Computed values

When an O atom (bonded to 2 Ga and 2 Zn; to 1 Ga and 2 Zn without the defect; 2.61 Å from the defect) at interstitial H (charge -1; as H on metal; nearest metals Zn at 1.7 Å, Ga at 1.7 Å, Zn at 2.7 Å, Zn at 3.0 Å and Zn at 3.1 Å) in amorphous Ga-Zn-O with Ga:Zn = 1:2 is calculated with HSE06 on r2SCAN geometries (remark: such values missed their lab check; a learned potential made the glass; usually not the lowest form at this charge), the ¹⁷O quadrupole coupling constant (C_Q) is 0.76 MHz. When an O atom (bonded to 2 In and 2 Zn; 3.13 Å from the defect) at an O vacancy holding one H (charge +1; as H on metal; the missing O was bonded to 4 Zn; nearest metals Zn at 1.9 Å, Zn at 1.9 Å, Zn at 2.4 Å, Zn at 3.1 Å and Zn at 3.2 Å) in amorphous In-Zn-O with In:Zn = 1:2 is calculated with r²SCAN (remark: such values missed their lab check; a learned potential made the glass), the ¹⁷O quadrupole coupling constant (C_Q) is -3.11 MHz and the quadrupole asymmetry parameter η is 0.70. We ran HSE06 on r2SCAN geometries on an O atom (bonded to 2 In and 2 Zn; 3.54 Å from the defect) at interstitial H (charge +1; as a hydroxyl; nearest metals In at 2.3 Å, In at 2.6 Å, In at 2.7 Å, In at 2.9 Å and In at 3.3 Å) in amorphous InGaZnO_x (In/Ga/Zn molar ratio 3/1/1) (remark: such values missed their lab check; a learned potential made the glass; includes a lasting rearrangement of the glass) and found that its ¹⁷O quadrupole coupling constant (C_Q) is 4.18 MHz. We ran r²SCAN on an O atom (bonded to 1 In, 1 Ga and 2 Zn; 3.76 Å from the defect) at interstitial H (charge +1; as a hydroxyl; nearest metals In at 2.5 Å, In at 2.6 Å, Ga at 2.6 Å, Zn at 2.7 Å and In at 2.7 Å) in amorphous InGaZnO_x (In/Ga/Zn molar ratio 2/1/3) (remark: such values missed their lab check; a learned potential made the glass) and found that its ¹⁷O quadrupole coupling constant (C_Q) is -2.18 MHz and its quadrupole asymmetry parameter η is 0.64. We ran r²SCAN on an O atom (bonded to 1 Ga and 2 Zn; 2.89 Å from the defect) at interstitial H (charge +1; as a hydroxyl; nearest metals Zn at 2.4 Å, Zn at 2.4 Å, Zn at 2.6 Å, Ga at 2.7 Å and Zn at 2.7 Å) in amorphous Ga-Zn-O with Ga:Zn = 1:1 (remark: such values missed their lab check; a learned potential made the glass; includes a lasting rearrangement of the glass) and found that its ¹⁷O quadrupole coupling constant (C_Q) is 5.18 MHz and its quadrupole asymmetry parameter η is 0.42. We ran r²SCAN on an O atom (bonded to 2 In and 1 Ga; to 1 In and 2 Ga without the defect; 3.86 Å from the defect) at interstitial H (charge -1; as a hydroxyl; nearest metals Ga at 2.6 Å, In at 2.6 Å, In at 2.6 Å, Ga at 3.1 Å and In at 3.2 Å) in amorphous In-Ga-O with In:Ga = 1:1 (remark: such values missed their lab check; a learned potential made the glass; it may ionize in a larger cell; metals trap two of the electrons, and in HSE06 such forms are almost never as stable as charge +1; includes a lasting rearrangement of the glass) and found that its ¹⁷O quadrupole coupling constant (C_Q) is 5.66 MHz and its quadrupole asymmetry parameter η is 0.26. We ran HSE06 on r2SCAN geometries on an O atom (neighbours Ga at 1.82 Å (which has 4 O), Ga at 1.84 Å (3 O), Ga at 1.88 Å (5 O); 2.59 Å from the defect) at an O vacancy holding two H (charge 0; as two H on metals; the missing O was bonded to 3 Ga; nearest metals Ga at 1.7 Å, Ga at 1.9 Å, Ga at 2.3 Å, Ga at 3.3 Å and Ga at 3.4 Å) in amorphous Ga-Zn oxide (Ga:Zn = 5:1) (remark: such values missed their lab check; a learned potential made the glass) and found that its ¹⁷O quadrupole coupling constant (C_Q) is 5.23 MHz and its quadrupole asymmetry parameter η is 0.81. When an O atom (bonded to 2 Ga and 1 Zn; 3.67 Å from the defect) at an O vacancy (charge +2; the missing O was bonded to 2 Ga and 1 Zn; nearest metals Zn at 2.2 Å, Ga at 2.9 Å, Ga at 3.4 Å, Ga at 3.4 Å and Zn at 3.4 Å) in amorphous Ga-Zn oxide (Ga:Zn = 2:1) is calculated with r²SCAN (remark: such values missed their lab check; a learned potential made the glass; includes a lasting rearrangement of the glass), the ¹⁷O quadrupole coupling constant (C_Q) is 5.27 MHz and the quadrupole asymmetry parameter η is 0.49. When an O atom (bonded to 2 In and 2 Zn; 2.71 Å from the defect) at an O vacancy with one H 3.5 Å away (charge -1; as H on metal; the missing O was bonded to 1 In and 3 Zn; the metals nearest to the vacant site are Zn at 1.5 Å, Zn at 2.0 Å, Zn at 2.1 Å, In at 2.1 Å and In at 3.5 Å) in amorphous In-Zn-O with In:Zn = 1:3 is calculated with r²SCAN (remark: such values missed their lab check; a learned potential made the glass; it may ionize in a larger cell; metals trap two of the electrons, and in HSE06 such forms are almost never as stable as charge +1), the ¹⁷O quadrupole coupling constant (C_Q) is -1.53 MHz and the quadrupole asymmetry parameter η is 0.19. We ran LAK on r2SCAN geometries on an O atom (bonded to 2 In and 1 Ga; 2.83 Å from the defect) at an O vacancy holding one H (charge -1; as H on metal; the missing O was bonded to 2 In and 2 Ga; nearest metals In at 1.6 Å, In at 2.0 Å, Ga at 2.2 Å, Ga at 3.0 Å and Ga at 3.3 Å) in amorphous In-Ga-O with In:Ga = 2:1 (remark: such values missed their lab check; a learned potential made the glass; it may ionize in a larger cell; metals trap two of the electrons, and in HSE06 such forms are almost never as stable as charge +1; includes a lasting rearrangement of the glass) and found that its ¹⁷O quadrupole coupling constant (C_Q) is 4.28 MHz. We ran HSE06 on r2SCAN geometries on an O atom (bonded to 1 In and 3 Ga; 2.52 Å from the defect) at an O vacancy holding two H (charge +2; as one H on metal and a hydroxyl; the missing O was bonded to 1 In and 2 Ga; nearest metals Ga at 1.9 Å, In at 2.2 Å, Ga at 2.5 Å, Ga at 2.8 Å and Ga at 3.6 Å) in amorphous In-Ga-O with In:Ga = 1:2 (remark: such values missed their lab check; a learned potential made the glass; the sign means little, as η is near 1) and found that its ¹⁷O quadrupole coupling constant (C_Q) is 1.81 MHz. We ran HSE06 on r2SCAN geometries on an O atom (bonded to 3 Ga; 3.42 Å from the defect) at interstitial H (charge -1; as a hydroxyl; nearest metals Ga at 2.4 Å, Ga at 2.4 Å, Ga at 2.5 Å, Ga at 3.0 Å and Ga at 3.2 Å) in am-Ga2O3 (remark: such values missed their lab check; a learned potential made the glass; metals trap two of the electrons) and found that its ¹⁷O quadrupole coupling constant (C_Q) is 5.14 MHz. When an O atom (bonded to 3 Ga and 1 Zn; 2.94 Å from the defect) at an O vacancy holding one H (charge +1; as H on metal; the missing O was bonded to 2 Ga; nearest metals Ga at 1.8 Å, Ga at 2.4 Å, Zn at 2.7 Å, Ga at 2.9 Å and Zn at 3.0 Å) in amorphous InGaZnO_x (In/Ga/Zn molar ratio 1/4/1) is calculated with r²SCAN (remark: such values missed their lab check; a learned potential made the glass), the ¹⁷O quadrupole coupling constant (C_Q) is -2.85 MHz and the quadrupole asymmetry parameter η is 0.85. We ran r²SCAN on an O atom (bonded to 3 In and 1 Zn; 3.56 Å from the defect) at interstitial H (charge +1; as a hydroxyl; nearest metals In at 2.6 Å, In at 2.7 Å, In at 2.8 Å, Zn at 3.0 Å and In at 3.1 Å) in amorphous In-Zn-O with In:Zn = 1:1 (remark: such values missed their lab check; a learned potential made the glass) and found that its ¹⁷O quadrupole coupling constant (C_Q) is -2.03 MHz and its quadrupole asymmetry parameter η is 0.89. When an O atom (bonded to 1 In, 1 Ga and 2 Zn; 3.26 Å from the defect) at an O vacancy (charge 0; the missing O was bonded to 4 Zn; nearest metals Zn at 1.6 Å, Zn at 1.7 Å, Zn at 1.8 Å, Zn at 1.8 Å and Ga at 3.5 Å) in amorphous InGaZnO_x (In/Ga/Zn molar ratio 1/1/4) is calculated with LAK on r2SCAN geometries (remark: such values missed their lab check; a learned potential made the glass; the sign means little, as η is near 1), the ¹⁷O quadrupole coupling constant (C_Q) is -1.49 MHz. We ran r²SCAN on an O atom (bonded to 1 In and 2 Ga; 2.71 Å from the defect) at an O vacancy (charge +2; the missing O was bonded to 1 In, 2 Ga and 1 Zn; nearest metals In at 2.0 Å, Ga at 2.0 Å, Zn at 2.2 Å, Ga at 2.4 Å and Ga at 3.4 Å) in amorphous InGaZnO_x (In/Ga/Zn molar ratio 2/3/1) (remark: such values missed their lab check; a learned potential made the glass; includes a lasting rearrangement of the glass) and found that its ¹⁷O quadrupole coupling constant (C_Q) is 4.91 MHz and its quadrupole asymmetry parameter η is 0.06.